Computed values

Calculations on CoNiCuAl3 (space group P4mm) with MACE-MPA-0 (machine-learned potential) yield an elastic constant C44 of 107.5 GPa, a Poisson's ratio (Hill average) of 0.310, a longitudinal speed of sound in a polycrystal of 6.555 km/s, a transverse speed of sound in a polycrystal of 3.442 km/s and an elastic Debye temperature of 498.2 K.

With GGA-PBEsol, we obtain for the spinel manganese dioxide (001) surface (8.0 Å thin film) (remark: not the ground state) a surface energy of 1.12 J/m2.

Calculations on the orthorhombic WRuCu2Al6 (010) surface (space group Amm2, orthorhombic) (6.4 Å thin film) with HSE06 yield a calculated band gap of 0.00 eV.

Calculations on Se4TeO (space group C2) with rev-vdW-DF2 (remark: doubtful) yield a volume of 25.8 Å³/atom.

With r2SCAN+D3(BJ)-ATM, we obtain for SnTaO3 (space group C2) a formation energy of -2.37 eV/atom.

With LDA, we obtain for a neutral V_Ta center (site 2 of 2) in trigonal ordered TaW0.5Mo0.5N2 (space group P3m1, trigonal) (supercell size: 32 atoms) a density of states within about 0.4 eV of the Fermi level of 0.237 states/eV per atom.

Calculations on CaScInO4 (space group Cmc21) with HSE06 yield a formation energy of -2.76 eV/atom.

With GGA-PBEsol, we obtain for Mn substituting for Al in Pd2Al (space group Pnma) (1 in 8) a density of states within about 0.4 eV of the Fermi level of 0.372 states/eV per atom, a spin polarisation near the Fermi level of 0.97 %, a net spin moment of the cell of 4.302 μB and a largest spin moment on one atom of 3.858 μB.

Calculations on the rhombohedral ScZrPSe (11-20) surface (space group R3m, rhombohedral) (5.5 Å thin film) with HSE06 yield a density of states within about 0.2 eV of the Fermi level of 0.479 states/eV per atom.

Calculations on the orthorhombic Nb2WTiO8 (010) surface (space group Cmmm, orthorhombic) (10.3 Å thin film) with r2SCAN+rVV10 yield a surface energy of 1.37 J/m2.

Calculations on an As_S center in cubic WSTe (space group F-43m, cubic) (on 1 of 16 sublattice sites) with GGA-PBEsol yield a density of states within about 0.4 eV of the Fermi level of 0.611 states/eV per atom.

Calculations on rhombohedral RbK2LaI6 (space group R3, rhombohedral) with r²SCAN yield a lattice constant a of 8.797 Å and a lattice constant c of 23.08 Å.

With PBEsol+DMFT, we obtain for TiCr2 (space group Fd-3m) a largest lasting moment of a d shell in the paramagnet of 0.137 μB and a largest instantaneous moment of a d shell of 1.992 μB.

Calculations on the (100) surface of Cu2CdGeS4 (space group I-42m) (10.9 Å film) with HSE06 yield a calculated band gap of 1.66 eV. Experiment gives bulk Cu2CdGeS4 (orthorhombic, Pmn21) a band gap of 2.05 eV.

With r2SCAN+D3(BJ), we obtain for a vanadium dopant on a hafnium site (site 5 of 5) in trigonal ordered HfSe1.4Te0.6 (space group P3m1, trigonal) (on 1 of 15 sublattice sites) (remark: doubtful: it includes the strain energy of another functional's geometry) a substitution energy of 1.99 eV.

Calculations on the (100) surface of La2RhAl4Ge2 (space group I4/mmm) (6.4 Å film) with GGA-PBEsol yield a calculated band gap of 0.00 eV.